First-principles data

PET-OMat-S (machine-learned potential) predicts that Sn2BiSbTe5 (space group P1) (ordered, space group P1, 33% unlike pairs) has a total-energy difference E − E(ordered Cm) of 0.267 meV atom⁻¹.
TM gives Al2Ga2N2PAs (space group Amm2) (ordered, space group Amm2, 67% unlike pairs) (remark: doubtful: it includes the strain energy of another functional's geometry) a total-energy difference E − E(ordered Cm) of -4.001 meV atom⁻¹.